Computed values

Formula	System	Theory	Remark	Result
GaSb (F-43m) with Pb on 3.12% of the Ga sites (5.5×10²⁰ cm⁻³)	periodic array of neutral dopants, at the undoped r2SCAN+rVV10 lattice, no spin-orbit coupling	TASK on r2SCAN geometries	not checked against measurements; its carriers are neither clearly free nor bound	energy shift upon doping of the lowest majority-spin level of the split conduction band minimum -0.475 eV; majority-spin spectral weight of the lowest CBM sublevel 14 %; dopant-induced energy shift of the second-lowest level arising from conduction-band-edge splitting in the majority-spin channel -0.009 eV; share of spectral weight in the second-lowest sublevel of the split CBM, majority spin 83 %
O-substituted AlN (P63mc, N-site dopant fraction 1.39%, dopant density 6.7×10²⁰ cm⁻³)	periodically repeated neutral dopants, lattice constants fixed at the undoped r2SCAN values, no SOC	LAK on r2SCAN geometries	not checked against measurements	shift with doping of the lowest-lying state of the split conduction band minimum (CBM) -0.196 eV; spectral weight of the lowest level of the split conduction band edge 87 %; conduction band edge shift ΔEc on doping (second-lowest split level) 0.482 eV; spectral weight of the second-lowest level of the split conduction band edge 9 %
germanium (space group Fd-3m) substitutionally doped with selenium to 6.8×10²⁰ atoms/cm³ (1.56 atomic percent)	regularly spaced neutral dopants, constrained to the pristine r2SCAN cell, no SO coupling, CBM assigned to the L point	LAK on r2SCAN geometries	not checked against measurements; its carriers are neither clearly free nor bound	shift with doping of the lowest-lying state of the split conduction band minimum (CBM) -0.699 eV; spectral weight of the lowest level of the split conduction band edge 13 %; conduction band edge shift ΔEc on doping (second-lowest split level) -0.029 eV; spectral weight of the second-lowest level of the split conduction band edge 79 %
C-doped 2H-MoTe2 (P63/mmc) with 2.08% of Te sites substituted (5.4×10²⁰ cm⁻³)	layered crystal in bulk form, neutral dopant superlattice, r2SCAN+rVV10 cell parameters of the undoped host, SOC excluded	LAK on r2SCAN+rVV10 geometries	not checked against measurements	shift with doping of the lowest-lying state of the split conduction band minimum (CBM) -0.240 eV; spectral weight of the lowest level of the split conduction band edge 21 %; conduction band edge shift ΔEc on doping (second-lowest split level) 0.057 eV; spectral weight of the second-lowest level of the split conduction band edge 60 %
heavily doped Ge (Fd-3m) with V substituting for 1.56% of the host atoms (6.8×10²⁰ cm⁻³)	regularly spaced neutral dopants, constrained to the pristine r2SCAN cell, no SO coupling, CBM assigned to the L point	LAK on r2SCAN geometries	not checked against measurements	energy shift of the lowest minority-spin split CBM level relative to the undoped host 0.057 eV; spectral weight of the lowest level of the split conduction band edge (minority spin) 80 %; shift due to doping of the second-lowest minority-spin level arising from the splitting of the conduction band minimum (CBM) 0.339 eV; spectral weight of the 2nd-lowest sublevel of the split CB edge for minority spin 8 %
3C-SiC:Mn (F-43m, [Mn] = 1.5×10²¹ cm⁻³, 3.12% of Si sites)	periodically repeated neutral dopants, lattice constants fixed at the undoped r2SCAN values, no SOC	TASK on r2SCAN geometries	not checked against measurements; the conduction band edge is ill-defined	energy shift upon doping of the lowest majority-spin level of the split conduction band minimum -0.612 eV; majority-spin spectral weight of the lowest CBM sublevel 21 %; dopant-induced energy shift of the second-lowest level arising from conduction-band-edge splitting in the majority-spin channel 0.331 eV; share of spectral weight in the second-lowest sublevel of the split CBM, majority spin 75 %